Computed values

- sodium lutetium telluride NaLuTe₂ (space group R3̄m): DFT-HSE06 volume 30.8 A^3/atom